Relaxed structures from a DFT study of the etch step (*C)2CH2 → the surface without it + CH2(g) (CH2 leaving; once the site has reacted with 1 H2) on diamond(111), with one H on each top C atom

They can include metastable forms, forms that only their symmetry keeps from distorting, and reference structures, such as a clean host or a free molecule. Many lattices were held, and may come from another functional. Learned potentials proposed many of the starting structures, and made any amorphous part.

A slab (96 C and 34 H atoms), relaxed in r2SCAN+rVV10 with the first 48 atoms held:
130
Lattice="10.0616 0 0 -5.0308 8.7136 0 0 0 22.5" pbc="T T F"
H 1.258 0.726 6
H 3.773 0.726 6
H 6.288 0.726 6
H 8.804 0.726 6
H 0 2.905 6
H 2.515 2.905 6
H 5.031 2.905 6
H 7.546 2.905 6
H -1.258 5.083 6
H 1.258 5.083 6
H 3.773 5.083 6
H 6.288 5.083 6
H -2.515 7.261 6
H 0 7.261 6
H 2.515 7.261 6
H 5.031 7.261 6
C 1.258 0.726 7.101
C 3.773 0.726 7.101
C 6.288 0.726 7.101
C 8.804 0.726 7.101
C 0 2.905 7.101
C 2.515 2.905 7.101
C 5.031 2.905 7.101
C 7.546 2.905 7.101
C -1.258 5.083 7.101
C 1.258 5.083 7.101
C 3.773 5.083 7.101
C 6.288 5.083 7.101
C -2.515 7.261 7.101
C 0 7.261 7.101
C 2.515 7.261 7.101
C 5.031 7.261 7.101
C 0 0 7.615
C 2.515 0 7.615
C 5.031 0 7.615
C 7.546 0 7.615
C -1.258 2.178 7.615
C 1.258 2.178 7.615
C 3.773 2.178 7.615
C 6.288 2.178 7.615
C -2.515 4.357 7.615
C 0 4.357 7.615
C 2.515 4.357 7.615
C 5.031 4.357 7.615
C -3.773 6.535 7.615
C -1.258 6.535 7.615
C 1.258 6.535 7.615
C 3.773 6.535 7.615
C -1.262 6.539 9.146
C 3.779 6.539 9.147
C 0.001 -0.001 9.15
C 2.515 -0.001 9.151
C 5.031 0.002 9.153
C 7.546 0.002 9.153
C -1.257 2.178 9.154
C 1.258 2.175 9.15
C 3.772 2.178 9.154
C 6.288 2.179 9.154
C -2.514 4.356 9.155
C 0.003 4.355 9.164
C 2.512 4.354 9.165
C 5.029 4.356 9.155
C -3.773 6.534 9.153
C 1.257 6.54 9.155
C 0 1.448 9.664
C 2.516 1.448 9.665
C 5.03 1.454 9.666
C 7.546 1.454 9.666
C -1.255 3.631 9.669
C 1.257 3.62 9.679
C 3.77 3.631 9.67
C 6.288 3.631 9.667
C -2.514 5.808 9.667
C 0.006 5.812 9.673
C 2.507 5.811 9.677
C 5.03 5.808 9.667
C -3.773 7.985 9.665
C -1.258 7.989 9.664
C 1.258 7.99 9.666
C 3.774 7.989 9.663
C -0.006 1.435 11.21
C 2.522 1.436 11.212
C 5.03 1.455 11.213
C 7.547 1.455 11.213
C 1.259 3.536 11.216
C -1.248 3.626 11.215
C 3.763 3.627 11.216
C 6.288 3.631 11.214
C -2.518 5.809 11.214
C 5.033 5.809 11.213
C -0.093 5.895 11.167
C 2.613 5.897 11.172
C -3.773 7.982 11.212
C -1.262 7.998 11.211
C 1.258 7.997 11.212
C 3.779 7.998 11.207
H 1.26 4.533 11.628
C 1.258 0.716 11.698
C 3.774 0.723 11.699
C 6.288 0.732 11.7
C 8.803 0.723 11.698
C -0.005 2.869 11.703
C 2.52 2.87 11.706
C 5.028 2.908 11.702
C 7.549 2.908 11.701
C -1.233 5.082 11.705
C 3.749 5.081 11.71
C 6.288 5.081 11.703
C -2.514 7.26 11.701
C 0.004 7.27 11.7
C 2.514 7.272 11.702
C 5.029 7.26 11.7
H 1.257 0.718 12.805
H 3.772 0.723 12.806
H 6.289 0.731 12.806
H 8.806 0.72 12.804
H -0.01 2.86 12.808
H 2.523 2.874 12.811
H 5.028 2.907 12.808
H 7.547 2.906 12.808
H -1.24 5.095 12.809
H 3.743 5.092 12.812
H 6.287 5.082 12.809
H -2.515 7.262 12.807
H -0.005 7.261 12.806
H 2.527 7.265 12.804
H 5.028 7.263 12.806
H 0.494 4.65 14.304
C 1.389 5.278 14.299
H 1.308 6.256 14.783

A slab (96 C and 34 H atoms, net moment 2 μB), relaxed in r2SCAN+rVV10 with the first 48 atoms held:
130
Lattice="10.0616 0 0 -5.0308 8.7136 0 0 0 22.5" pbc="T T F"
H 1.258 0.726 6
H 3.773 0.726 6
H 6.288 0.726 6
H 8.804 0.726 6
H 0 2.905 6
H 2.515 2.905 6
H 5.031 2.905 6
H 7.546 2.905 6
H -1.258 5.083 6
H 1.258 5.083 6
H 3.773 5.083 6
H 6.288 5.083 6
H -2.515 7.261 6
H 0 7.261 6
H 2.515 7.261 6
H 5.031 7.261 6
C 1.258 0.726 7.101
C 3.773 0.726 7.101
C 6.288 0.726 7.101
C 8.804 0.726 7.101
C 0 2.905 7.101
C 2.515 2.905 7.101
C 5.031 2.905 7.101
C 7.546 2.905 7.101
C -1.258 5.083 7.101
C 1.258 5.083 7.101
C 3.773 5.083 7.101
C 6.288 5.083 7.101
C -2.515 7.261 7.101
C 0 7.261 7.101
C 2.515 7.261 7.101
C 5.031 7.261 7.101
C 0 0 7.615
C 2.515 0 7.615
C 5.031 0 7.615
C 7.546 0 7.615
C -1.258 2.178 7.615
C 1.258 2.178 7.615
C 3.773 2.178 7.615
C 6.288 2.178 7.615
C -2.515 4.357 7.615
C 0 4.357 7.615
C 2.515 4.357 7.615
C 5.031 4.357 7.615
C -3.773 6.535 7.615
C -1.258 6.535 7.615
C 1.258 6.535 7.615
C 3.773 6.535 7.615
C -1.263 6.539 9.145
C 3.778 6.539 9.146
C 5.031 0.002 9.153
C 7.546 0.002 9.153
C -1.257 2.178 9.154
C 1.258 2.175 9.152
C 3.772 2.178 9.154
C 6.288 2.179 9.154
C -2.514 4.356 9.156
C 0.003 4.355 9.164
C 2.512 4.355 9.164
C 5.029 4.356 9.156
C 1.258 6.539 9.152
C 6.288 6.533 9.154
C -5.03 8.712 9.151
C -2.516 8.712 9.152
C 0 1.447 9.664
C 2.516 1.447 9.665
C 5.03 1.454 9.666
C 7.547 1.454 9.666
C -1.254 3.63 9.669
C 1.258 3.622 9.682
C 3.77 3.63 9.67
C 6.289 3.631 9.667
C -2.514 5.807 9.668
C 0.006 5.812 9.671
C 2.509 5.812 9.671
C 5.029 5.807 9.668
C -3.773 7.984 9.665
C -1.258 7.988 9.664
C 1.258 7.99 9.665
C 3.773 7.989 9.664
C -0.006 1.433 11.211
C 2.522 1.434 11.211
C 5.03 1.454 11.213
C 7.547 1.454 11.213
C 1.258 3.536 11.224
C -1.247 3.626 11.215
C 3.763 3.626 11.216
C 6.288 3.631 11.214
C -2.517 5.808 11.216
C 5.032 5.808 11.216
C -0.092 5.895 11.162
C 2.608 5.896 11.162
C -3.773 7.981 11.213
C -1.261 7.996 11.212
C 1.258 7.995 11.21
C 3.777 7.996 11.211
H 1.258 4.537 11.637
C 1.258 0.714 11.698
C 3.774 0.721 11.699
C 6.289 0.73 11.699
C 8.803 0.721 11.698
C -0.006 2.867 11.704
C 2.521 2.867 11.705
C 5.028 2.907 11.702
C 7.549 2.907 11.701
C -1.229 5.081 11.705
C 3.745 5.081 11.706
C 6.289 5.08 11.705
C -2.513 7.259 11.702
C 0.005 7.267 11.7
C 2.511 7.268 11.7
C 5.029 7.259 11.701
H 1.257 0.716 12.805
H 3.773 0.721 12.806
H 6.288 0.729 12.806
H 8.805 0.72 12.805
H -0.017 2.856 12.811
H 2.533 2.861 12.811
H 5.03 2.906 12.808
H 7.547 2.906 12.808
H -1.225 5.096 12.81
H 3.738 5.095 12.811
H 6.289 5.08 12.811
H -2.514 7.262 12.808
H 0.002 7.25 12.805
H 2.515 7.251 12.805
H 5.028 7.263 12.808
H 0.947 4.343 14.361
C 1.343 5.329 14.555
H 1.747 5.82 15.429

A slab (95 C and 32 H atoms), relaxed in r2SCAN+rVV10 with the first 48 atoms held:
127
Lattice="10.0616 0 0 -5.0308 8.7136 0 0 0 22.5" pbc="T T F"
H 1.258 0.726 6
H 3.773 0.726 6
H 6.288 0.726 6
H 8.804 0.726 6
H 0 2.905 6
H 2.515 2.905 6
H 5.031 2.905 6
H 7.546 2.905 6
H -1.258 5.083 6
H 1.258 5.083 6
H 3.773 5.083 6
H 6.288 5.083 6
H -2.515 7.261 6
H 0 7.261 6
H 2.515 7.261 6
H 5.031 7.261 6
C 1.258 0.726 7.101
C 3.773 0.726 7.101
C 6.288 0.726 7.101
C 8.804 0.726 7.101
C 0 2.905 7.101
C 2.515 2.905 7.101
C 5.031 2.905 7.101
C 7.546 2.905 7.101
C -1.258 5.083 7.101
C 1.258 5.083 7.101
C 3.773 5.083 7.101
C 6.288 5.083 7.101
C -2.515 7.261 7.101
C 0 7.261 7.101
C 2.515 7.261 7.101
C 5.031 7.261 7.101
C 0 0 7.615
C 2.515 0 7.615
C 5.031 0 7.615
C 7.546 0 7.615
C -1.258 2.178 7.615
C 1.258 2.178 7.615
C 3.773 2.178 7.615
C 6.288 2.178 7.615
C -2.515 4.357 7.615
C 0 4.357 7.615
C 2.515 4.357 7.615
C 5.031 4.357 7.615
C -3.773 6.535 7.615
C -1.258 6.535 7.615
C 1.258 6.535 7.615
C 3.773 6.535 7.615
C -1.262 6.539 9.146
C 3.778 6.539 9.146
C 5.031 0.002 9.153
C 7.546 0.002 9.153
C -1.257 2.178 9.154
C 1.258 2.175 9.152
C 3.772 2.178 9.154
C 6.289 2.179 9.154
C -2.514 4.356 9.156
C 0.003 4.354 9.164
C 2.512 4.355 9.164
C 5.029 4.356 9.156
C 1.258 6.539 9.153
C 6.288 6.533 9.154
C -5.03 8.712 9.151
C -2.516 8.712 9.151
C 0 1.447 9.664
C 2.516 1.447 9.664
C 5.031 1.454 9.666
C 7.547 1.454 9.666
C -1.254 3.63 9.67
C 1.258 3.621 9.681
C 3.77 3.63 9.67
C 6.289 3.631 9.667
C -2.514 5.807 9.668
C 0.007 5.812 9.672
C 2.509 5.812 9.672
C 5.029 5.807 9.668
C -3.773 7.984 9.665
C -1.258 7.988 9.664
C 1.258 7.99 9.665
C 3.773 7.989 9.664
C -0.006 1.434 11.211
C 2.522 1.434 11.211
C 5.03 1.454 11.213
C 7.547 1.454 11.213
C 1.258 3.535 11.222
C -1.247 3.626 11.216
C 3.763 3.626 11.216
C 6.288 3.631 11.214
C -2.517 5.808 11.216
C 5.032 5.808 11.216
C -0.091 5.896 11.164
C 2.607 5.895 11.164
C -3.773 7.981 11.212
C -1.262 7.997 11.211
C 1.258 7.996 11.211
C 3.778 7.997 11.211
H 1.258 4.534 11.633
C 1.258 0.714 11.699
C 3.774 0.721 11.699
C 6.289 0.731 11.699
C 8.803 0.722 11.699
C -0.005 2.867 11.705
C 2.521 2.867 11.705
C 5.028 2.907 11.702
C 7.549 2.907 11.702
C -1.23 5.081 11.706
C 3.746 5.081 11.706
C 6.289 5.08 11.704
C -2.513 7.259 11.701
C 0.004 7.269 11.7
C 2.511 7.269 11.7
C 5.029 7.259 11.701
H 1.258 0.716 12.805
H 3.772 0.721 12.805
H 6.289 0.73 12.806
H 8.805 0.721 12.805
H -0.013 2.861 12.811
H 2.529 2.862 12.811
H 5.03 2.905 12.808
H 7.547 2.905 12.808
H -1.231 5.093 12.811
H 3.745 5.093 12.811
H 6.288 5.08 12.811
H -2.515 7.263 12.808
H -0.006 7.261 12.805
H 2.521 7.261 12.805
H 5.03 7.263 12.808
